Simulation summary

Crystal & Space group & System & Functional & Remark & Computed bandgap energy [eV] & observed \\
\hline
Sc$_3$GaO & #194 & - & r2SCAN+D3(BJ) & - & 0.00 & - \\
Sr$_2$TiRuO$_6$ & #87 & at p = 10 GPa & DFT-r2SCAN & - & 0.00 & - \\
Sn$_2$SSe & #141 & - & BEEF-vdW & - & 0.00 & - \\
GePtO$_4$ & #65 & - & optB86b-vdW & - & 0.00 & - \\
Pb3Zn2S3Te2 & R3m & on the lattice of Pb3Cd2S3Te2 & HSE03+SOC & doubtful: the cells may differ in a second way, such as a distortion that only some of them made, so their differences needn't come from the stated change & 0.32 & - \\
Sc$_4$Al$_3$ & #191 & - & DFT-HSE06 & - & 0.00 & - \\
Pt$_3$Tl & #221 & - & DFT-HSE06 & - & 0.00 & - \\
InGa2Sb3 & Pmm2 & - & DFT-HSE06 & - & 0.45 & - \\
Ag$_5$Sn & #155 & in the Pd$_5$Sn lattice & DFT-HSE06 & - & 0.00 & - \\
GaAlAsSb & P3m1 & - & mBEEF & - & 0.71 & - \\
LuScTe$_2$BrCl & #25 & ε$_{biax}$ = +3% in the (001) plane & HSE06+D3 & - & 1.61 & - \\
L12 CrPd$_3$ & - & +6.75% [110]/[001] shear strain & r2SCAN+SOC & not the ground state & 0.00 & - \\
ZrNb2Si2C5 & P3m1 & - & LDA (VWN) & - & 0.00 & - \\
CaMgSe2 & R-3m & on the lattice of CaMgS2 & DFT-HSE06 & - & 2.94 & - \\
K$_2$LiAlH$_6$ & #225 & ε$_{biax}$ = +1.6% in the (001) plane & DFT-HSE06 & - & 3.44 & - \\
Cs$_4$AuCuAs$_2$ & #12 & at p = 2 GPa & DFT-HSE06 & - & 1.45 & - \\
MgLaCuP$_2$ & #156 & - & DFT-HSE06 & - & 1.12 & - \\
TiSnS$_4$ & #156 & ε$_{biax}$ = -1% in the (0001) plane & HISS & - & 1.51 & - \\
rock-salt burnt lime & #225 & ε$_{biax}$ = +1.6% in the (111) plane & DFT-HSE06 & - & 5.20 & unstrained CaO (rock-salt, Fm-3m): band gap = 7.09 eV \\
MgLu$_2$SnO$_6$ & #148 & - & DD-RSH-CAM & - & 6.97 & - \\
Pb$_2$Sn$_3$HgSe$_6$ & #8 & - & vdW-DF2 & - & 0.51 & - \\
Cs1 P3 Zn4 & P4/mmm, tetragonal & - & DFT-r2SCAN & - & 0.38 & - \\
CsKS2 & Imm2 & - & DFT-HSE06 & - & 2.82 & - \\
MgCu2GeSeTe3 & Cm & on the lattice of MgCu2SiSeTe3 & r2SCAN50 & - & 3.23 & - \\
Pb2CdSeSTe & Cm & - & GAM & doubtful: it relaxed to a cell whose proportions differ from the given one's by over 8% & 0.75 & - \\
CaTiPd$_2$ & #123 & in the CaTiNi$_2$ lattice & MS2 & - & 0.00 & - \\
Ge$_3$S$_2$Se & #123 & - & r2SCAN-L & - & 0.00 & - \\
ZrNbV$_4$ & #216 & - & DFT-r2SCAN & - & 0.00 & - \\
ScTiNO$_2$ & #24 & - & AM05 & - & 1.33 & - \\
cubic indium monophosphide & #216 & ε$_{biax}$ = -1.5% in the (110) plane & DFT (LDA) & - & 0.40 & unstrained InP (F-43m): band gap = 1.35 eV (300 K) \\
Li$_2$ZnGeSe$_4$ & #7 & - & r2SCAN50 & - & 5.21 & band gap = 2.5 eV (monoclinic, approximate value) \\
21R-carborundum & - & - & GFN1-xTB (tight binding) & - & 2.20 & band gap = 2.86 eV (21R, 4.2 K, indirect, exciton gap (exciton binding energy not added)) \\